{"formula": "Sn3SiO8", "sg": "P3", "xc": "r²SCAN", "electron effective mass m* [m_0]": 0.50}
{"formula": "Li4Be4AsP3", "sg": "Imm2", "xc": "r²SCAN", "electron effective mass m* [m_0]": 0.33}
{"formula": "Ga2AlNP2", "sg": "Imm2", "xc": "AK13", "electron effective mass m* [m_0]": 0.20}
{"formula": "InSbSe3", "sg": "P21/m", "xc": "HSE06+D3(BJ)", "remark": "doubtful: the gap is so narrow that the bands may be inverted", "electron effective mass m* [m_0]": 0.18}
{"formula": "Ge7S3Se4", "sg": "R3m", "xc": "PBEsol", "remark": "doubtful: the gap is so narrow that the bands may be inverted", "electron effective mass m* [m_0]": 0.11}
{"formula": "InAl3P2Sb2", "sg": "Cmm2", "xc": "LDA", "electron effective mass m* [m_0]": 0.15}
{"formula": "Rb4NaH5", "sg": "R-3m", "xc": "BLYP", "remark": "doubtful", "electron effective mass m* [m_0]": 0.52}
{"formula": "CaSn2Te3", "sg": "P-3m1", "xc": "GLLB-SC", "electron effective mass m* [m_0]": 0.20}
{"formula": "InAlS3", "sg": "R3m", "xc": "MS0", "electron effective mass m* [m_0]": 0.54}
{"formula": "Cu2CdGeSe3Te", "sg": "Cm", "xc": "HSE06", "electron effective mass m* [m_0]": 0.09}
{"formula": "RaHfO3", "sg": "Pm-3m", "xc": "r²SCAN+D3(BJ)-ATM", "electron effective mass m* [m_0]": 0.51}
{"formula": "Cs2ZnF4", "sg": "I4/mmm", "xc": "r²SCAN", "electron effective mass m* [m_0]": 0.46}
{"formula": "ZnMn3Te4", "sg": "R3m", "xc": "r²SCAN", "remark": "not the ground state", "electron effective mass m* [m_0]": 2.80}
{"formula": "TiOsAl2", "sg": "F-43m", "xc": "r²SCAN", "electron effective mass m* [m_0]": 0.37}
{"formula": "Bi4SeS3Te2", "sg": "Pm", "xc": "rVV10", "electron effective mass m* [m_0]": 0.14}
{"formula": "Li2CdBr4", "sg": "P-42m", "xc": "PBEsol+U+D3(BJ)-ATM", "electron effective mass m* [m_0]": 0.31}
{"formula": "CaCu2SiSe4", "sg": "I-42m", "xc": "HSEsol", "electron effective mass m* [m_0]": 0.18}
{"formula": "Rb3Cr3Se2S4", "sg": "P1", "xc": "PBEsol", "remark": "doubtful", "electron effective mass m* [m_0]": 0.47}
{"formula": "AgCuAl2Te4", "sg": "I-42m", "xc": "PBEsol", "electron effective mass m* [m_0]": 0.09}
{"formula": "BaMgAsH", "sg": "P3m1", "xc": "r²SCAN", "remark": "doubtful", "electron effective mass m* [m_0]": 0.38}
{"formula": "BeCdSi2P4", "sg": "I-4", "xc": "LDA", "electron effective mass m* [m_0]": 0.34}
{"formula": "HfZrTiS6", "sg": "P312", "xc": "r²SCAN+D3(BJ)", "electron effective mass m* [m_0]": 0.71}
{"formula": "PbLaS2F", "sg": "P4/nmm", "xc": "r²SCAN+SOC", "remark": "doubtful: the gap is so narrow that the bands may be inverted", "electron effective mass m* [m_0]": 0.49}
{"formula": "Ca2MgCdO4", "sg": "Cmmm", "xc": "PBEsol", "electron effective mass m* [m_0]": 0.26}